Formula, Symmetry, Case, Theory, Remark, Result
otherwise hydrogen-covered silicon (110) face, -, "band of the antisymmetric deformation of SiH3 bonded to Si (2 modes per cell) at the reacting site before the step SiH3* → SiH* + H2(g) (at two bonded surface atoms (Si-SiH3 and Si-H)), 1.3 nm² cell", rev-vdW-DF2, not checked against measurements, "infrared intensity (per cell, field normal to the surface) 2.8 km/mol"
freestanding (001)-oriented monoclinic ZrO2 (P21/c) thin film with a thickness of 6 cation layers, -, "in-plane lattice relaxed, with areas as cut, bare", r2SCAN+rVV10, "not checked against measurements; the film left that phase as it relaxed, and what it became depends on the search", "effective coordination number in cation layer 1 (counted from the surface, mean of both faces) 5.0; effective coordination number in cation layer 2 (counted from the surface, mean of both faces) 6.2; effective coordination number in cation layer 3 (counted from the surface, mean of both faces) 6.5"
AuAl2, Fm-3m, "fluorite-type structure, in shear on (001) along [100], other stresses relaxed", r2SCAN, the structure may change to another form before the highest stress, distance between the Al-Al neighbours that the load stretches most (at 14.9% shear strain) 3.523 Å; distance between the Al-Al neighbours that the load stretches most (at 15.8% shear strain) 3.560 Å; distance between the Al-Al neighbours that the load stretches most (at 17.5% shear strain) 3.629 Å; distance between the Al-Al neighbours that the load stretches most (at 21% shear strain) 3.763 Å; distance between the Al-Al neighbours that the load stretches most (at 23.2% shear strain) 3.828 Å; distance between the Al-Al neighbours that the load stretches most (at 24.5% shear strain) 3.857 Å
the gas-phase reaction Hf(N(CH3)2)4 → Hf(CH3NCH2)(N(CH3)2)2 + HN(CH3)2, -, -, transition-state theory on PBE0-D3(BJ) with Lindemann falloff, the same calculation in ωB97M-V missed its lab check on main-group rates; the saddle lies below the separated products, "log10 of an upper bound on the rate constant in s⁻¹ (300 °C, in 100 Pa of N2) -3.6"
m-HfO2(001) on a-SiO2, -, Hf atom (bonded to 5 O at 1.89 to 2.20 Å; 1.3 Å into the monoclinic HfO2 from the interface) in a stack, r2SCAN ΔSCF on HSE06 geometries, atoms' shifts narrowly missed their lab check; one small model of the interface; the frozen core made Hf's shifts 21% too large in test molecules, core-level Hf 4f binding-energy shift (relative to the mean line inside the monoclinic HfO2) 0.00 eV
subsurface interstitial S under the Ir(111) surface, -, "1.7 S atoms/nm², most stable site up to 2.15 Å deep", BEEF-vdW on rescaled rev-vdW-DF2 geometries, "the same calculation in rev-vdW-DF2 missed its lab check on pure metals; metastable, as a structure with a displaced host atom lies lower", "absorption energy (S taken from gaseous H2S minus H2, negative if exothermic) 1.92 eV; energy relative to S on the surface 4.04 eV"
amorphous HfO2 with 6.7 F per nm², -, "reaction Hf* + 4 F* + Ga(NMe2)3(g) → Hf vacancy + HfF3(NMe2)(g) + GaF(NMe2)2(g) at a top Hf atom (originally bonded to 5 F and 1 O), 1.19 nm² cell", rev-vdW-DF2//r2SCAN+rVV10, "r2SCAN+rVV10 missed its lab check on which materials etch; one patch of a glass that a learned potential made; the surface is metastable, as it has a lower form", overall reaction energy per atom removed 3.77 eV
TaSi2(s) formation via TaF5(g) + 39/4 SiH2Cl2(g) → TaSi2(s) + 5/4 SiF4(g) + 13/2 SiHCl3(g) + 13/2 H2(g), -, -, CCSD(T) with measured sublimation enthalpies and rev-vdW-DF2's formation energy of the solid, -, reaction enthalpy at 298 K -3.94 eV
Ir(Me-amd)(CO) adsorbed on Al/Ir-terminated IrAl(110), -, "Me-amd: N,N'-dimethylacetamidinate", rev-vdW-DF2, -, Ir-C bond length within the adsorbate 1.85 Å; C-O bond length within the adsorbate 1.17 Å
gaseous ZrCl3(SMe), -, name: trichloro(methanethiolato)zirconium, ωB97M-V//ωB97X-D3(BJ), -, change in the cation's energy on relaxing from the neutral's geometry -0.57 eV; change in the anion's energy on relaxing from the neutral's geometry -0.52 eV
LuNi4B, P6/mmm, "(11-20) top surface, current along [0001], single crystal with fully diffuse surfaces", r2SCAN + a Boltzmann size-effect model, not checked against measurements; its bulk resistivity comes from a calculation that missed its lab check, square-wire resistivity at 295 K (5 nm wide) 18.3 μΩ cm; square-wire resistivity at 295 K (10 nm wide) 14.1 μΩ cm; square-wire resistivity at 295 K (20 nm wide) 12.0 μΩ cm
unsupported ultrathin film of rutile-phase SnO2 (P42/mnm) consisting of 7 cation planes parallel to (101), -, bare, r2SCAN+rVV10, not checked against measurements, "mean cation Bader charge in cation layer 1 (counted from the surface, mean of both faces) 2.47 e; mean cation Bader charge in cation layer 2 (counted from the surface, mean of both faces) 2.60 e; mean cation Bader charge in cation layer 3 (counted from the surface, mean of both faces) 2.60 e; mean cation Bader charge in cation layer 4 (counted from the surface, mean of both faces) 2.60 e"
CC(O)CHC(CF2)O adsorbed on the Cu(111) surface, -, -, r2SCAN+rVV10//rev-vdW-DF2, the same calculation in rev-vdW-DF2 missed its lab check, "formation energy (against CH4(g), H2O(g), HF(g) and H2(g)) 11.11 eV"
the gas-phase dissociation SnHBr⁺ → SnBr⁺ + H, -, -, ωB97M-V//ωB97X-D3(BJ), not checked against measurements, dissociation energy at 0 K 0.66 eV
gas-phase dissociative ionization e⁻ + GeMe2(NH2) → GeMe(NH2) + CH3⁺ + 2 e⁻, -, -, r2SCAN-D4//ωB97X-D3(BJ), not checked against measurements, thermochemical threshold energy at 0 K 11.62 eV
"gas-phase electron–CuHF collision process yielding the CuH⁺ fragment ion, a neutral F atom and 2 free electrons", -, -, CCSD(T)//ωB97X-D3(BJ), not checked against measurements, thermochemical threshold energy at 0 K 12.81 eV